Simulation summary

Sm2C3N6 (space group C2/m); the Bethe-Salpeter equation for an X-ray absorption spectrum (on r2SCAN's bands); cross-section at the first peak of the C K edge by the Bethe-Salpeter equation: 12.3 Mb
Bi6La5Ba (space group C2/m); Meep, on r2SCAN; contrast of the mask's dense lines: 92.4 %; mask's difference in best focus between two pitches: 12.1 nm
GaZn2O2N (space group P63mc); DD-r2SCANH with spin-orbit coupling; computed band gap: 3.14 eV
Zn3K2SiAs4 (space group C222); r2SCAN; bulk modulus: 33 GPa